Simulation summary

Sn2Zn3CdO8 [R-3m, no. 166], neutral cadmium-on-tin antisite defect, 28-atom host supercell / r2SCAN+D3(BJ) / net magnetic moment of the simulation cell (spin only) 2 Bohr magnetons / largest local spin magnetic moment μ_spin 0.396 Bohr magnetons
Cd2GeAs4 [Pnma, no. 62], manganese-for-germanium substitution, site fraction 1/4 / BEEF-vdW (remark: doubtful: the moment doesn't fit the electron count, so bands are partly filled on this k-mesh) / net magnetic moment of the simulation cell (spin only) 3.401 Bohr magnetons / largest local spin magnetic moment μ_spin 3.535 Bohr magnetons
In2Li2SiS6 [Cc, no. 9], neutral indium vacancy (site 2 of 2), 44-atom host supercell / r2SCAN+D4 / net magnetic moment of the simulation cell (spin only) 1 Bohr magnetons / largest local spin magnetic moment μ_spin 0.445 Bohr magnetons
AuSr8As5 [I-4, no. 82], neutral arsenic vacancy (site 2 of 2), 28-atom host supercell / PBEsol / net magnetic moment of the simulation cell (spin only) 1 Bohr magnetons / largest local spin magnetic moment μ_spin 0.082 Bohr magnetons
Ac2CoSnO6 [C2/m], Al substituting for Co, 1 in 4 / r2SCAN (remark: not the ground state) / net magnetic moment of the simulation cell (spin only) 8 Bohr magnetons / largest local spin magnetic moment μ_spin 2.429 Bohr magnetons
NiRuTa2Si2 [R3m, no. 160], neutral tantalum vacancy (next to 1 Ni and 3 Ru), 24-atom host supercell / r2SCAN+rVV10 / net magnetic moment of the simulation cell (spin only) 0.912 Bohr magnetons / largest local spin magnetic moment μ_spin 0.171 Bohr magnetons
PbLi2K2O4 [C2/m, no. 12], neutral lithium vacancy, 27-atom host supercell / r2SCAN / net magnetic moment of the simulation cell (spin only) 1 Bohr magnetons / largest local spin magnetic moment μ_spin 0.724 Bohr magnetons
NbLiO2 [R3m, no. 160], molybdenum-for-niobium substitution, site fraction 1/13 / SOGGA / net magnetic moment of the simulation cell (spin only) 0.997 Bohr magnetons / largest local spin magnetic moment μ_spin 0.268 Bohr magnetons
chalcopyrite AlCuSe2, nickel-for-aluminum substitution, site fraction 1/10 / r2SCAN / net magnetic moment of the simulation cell (spin only) 2.999 Bohr magnetons / largest local spin magnetic moment μ_spin 1.313 Bohr magnetons
β-B2O3, bromine-for-oxygen substitution (3-fold site), site fraction 1/18 / r2SCAN+D3(BJ)-ATM / net magnetic moment of the simulation cell (spin only) 1 Bohr magnetons / largest local spin magnetic moment μ_spin 0.148 Bohr magnetons
AuKTe [P63/mmc, no. 194], arsenic-for-tellurium substitution, site fraction 1/8 / HSE06 (remark: doubtful) / net magnetic moment of the simulation cell (spin only) 0.000 Bohr magnetons / largest local spin magnetic moment μ_spin 0.000 Bohr magnetons
orthorhombic MgGeN2, beryllium-for-germanium substitution, site fraction 1/8 / PBEsol / net magnetic moment of the simulation cell (spin only) 1.998 Bohr magnetons / largest local spin magnetic moment μ_spin 0.305 Bohr magnetons
ilmenite-type ZnTiO3 [R-3], As substituting for Zn, 1 in 8 / SOGGA / net magnetic moment of the simulation cell (spin only) 0.963 Bohr magnetons / largest local spin magnetic moment μ_spin 0.201 Bohr magnetons
HfZrO4 [I41/a], neutral Zr vacancy, 24-atom cell / mBJ / net magnetic moment of the simulation cell (spin only) 4 Bohr magnetons / largest local spin magnetic moment μ_spin 0.772 Bohr magnetons
quartz-type GeO2, nickel-for-germanium substitution, x_Ni = 11.1% / PBEsol / net magnetic moment of the simulation cell (spin only) 4 Bohr magnetons / largest local spin magnetic moment μ_spin 1.971 Bohr magnetons
Ta2ZnN4 [I41/amd, no. 141], lithium-for-zinc substitution, site fraction 1/4 / r2SCAN+D3(BJ)-ATM (remark: doubtful) / net magnetic moment of the simulation cell (spin only) 0.375 Bohr magnetons / largest local spin magnetic moment μ_spin 0.036 Bohr magnetons
CoCs3Cl5 [I4/mcm, no. 140], neutral interstitial chlorine, 36-atom host supercell / r2SCAN / net magnetic moment of the simulation cell (spin only) 13 Bohr magnetons / largest local spin magnetic moment μ_spin 2.832 Bohr magnetons
CuSrO6I [P312, no. 149], neutral interstitial iodine, 27-atom host supercell / r2SCAN (remark: doubtful: two programs disagree under PBEsol) / net magnetic moment of the simulation cell (spin only) 3 Bohr magnetons / largest local spin magnetic moment μ_spin 0.682 Bohr magnetons
GaS [R-3m, no. 166], rhodium-for-gallium substitution, site fraction 1/14 / r2SCAN+rVV10 / net magnetic moment of the simulation cell (spin only) 2 Bohr magnetons / largest local spin magnetic moment μ_spin 1.078 Bohr magnetons
Sc3MoO6 [R-3], Hf substituting for Sc, 1 in 12 / SCAN+rVV10 / net magnetic moment of the simulation cell (spin only) 11 Bohr magnetons / largest local spin magnetic moment μ_spin 2.394 Bohr magnetons
MoCuO4-III [P-1, no. 2], vanadium-for-copper substitution, site fraction 1/4 / HSE06 (remark: not the ground state) / net magnetic moment of the simulation cell (spin only) 2 Bohr magnetons / largest local spin magnetic moment μ_spin 0.771 Bohr magnetons
cotunnite HfO2 [Pnma, no. 62], rhenium-for-hafnium substitution, site fraction 1/8 / PBEsol / net magnetic moment of the simulation cell (spin only) 3 Bohr magnetons
Fe2Zn13S6Se9 [P1, no. 1], close dopant pair / PBEsol+SOC / net magnetic moment of the simulation cell (spin only) 7.997 Bohr magnetons / largest local spin magnetic moment μ_spin 3.322 Bohr magnetons / maximum absolute site-resolved orbital moment m_orb 0.129 Bohr magnetons
cubic perovskite SrSiO3, bismuth-for-strontium substitution, site fraction 1/8 / HSE06 (remark: doubtful) / net magnetic moment of the simulation cell (spin only) 0.000 Bohr magnetons / largest local spin magnetic moment μ_spin 0.000 Bohr magnetons